1. CoNi₂Cu (P4/mmm): PBEsol+SOC magnetization M 0.67 μB/atom
2. Fr2MoOCl5 (I4mm), (100) surface, 7.3 Å film: HSEsol magnetization M 0.11 μB/atom
3. FePd₂Ni₅ (I4/mmm): r²SCAN magnetization M 0.89 μB/atom
4. Nb₂Pt, (101) thin film, thickness of about 12 Å, with substitution of the outermost Nb by V: PBEsol magnetization M 0.21 μB/atom
5. MnC2O6 (R-3), sheet, 4 layers: HISS magnetization M 0.33 μB/atom
6. CoNi₂, (001) thin film, around 12 Å thick, {111} surface in the parent cubic setting: PBEsol magnetization M 1.00 μB/atom
7. perovskite RbMnF₃: HSE06 (remark: not the ground state) magnetization M 1.00 μB/atom
8. ε-Mn₄N: BEEF-vdW magnetization M 2.16 μB/atom [observed: saturation moment per atom = 0.24 μB (0 K, magnetization)]
9. Ti₂Pd₂Sn (R-3m), (0001) facet, 4.7 Å thin film: HSE06 magnetization M 0.41 μB/atom
10. MnRu₄Ir (Pm): r²SCAN magnetization M 0.31 μB/atom
11. Eu₂H₃Br (P-3m1), (11-20) facet, 7.9 Å thin film: r²SCAN magnetization M 2.33 μB/atom
12. CoAlGe (P4/nmm), (100) facet, 9.7 Å thin film: PBEsol magnetization M 0.00 μB/atom
13. CoNiCu₂ (R3m), (11-20) facet, 7.4 Å thin film: SOGGA magnetization M 0.57 μB/atom
14. MnAl2Ge (Cmcm): HSE12 magnetization M 0.39 μB/atom
15. TiRuFeAl (F-43m): BEEF-vdW magnetization M 0.19 μB/atom
16. AgRh₃Ni₅ (Fmm2): MS-B86bl magnetization M 0.69 μB/atom
17. NaFeGe₂O₆ pyroxene, (001) facet, 5.3 Å thin film: r2SCAN+rVV10 (remark: not the ground state) magnetization M 0.50 μB/atom
18. Co₂Pd₂Ni (R3m): r²SCAN magnetization M 1.00 μB/atom
19. ZrVSnSe₆ (Cm), two-dimensional crystal, 1 monolayer: r2SCAN+D3(BJ) magnetization M 0.13 μB/atom
20. TiCuAgF₈ (P3m1): LDA magnetization M 0.02 μB/atom
21. FeCo₄ (R-3m), (0001) facet, 8.0 Å thin film: BEEF-vdW magnetization M 1.94 μB/atom
22. Mn₃Ir₃Co₃Pb₂Si (Imm2): HSE12s magnetization M 1.48 μB/atom
23. Ni₈N (Fm-3m), (111) facet, 12.3 Å thin film: PBEsol magnetization M 0.29 μB/atom
24. AgMnO₂ (C2/m): HSE06 (remark: not the ground state) magnetization M 1.00 μB/atom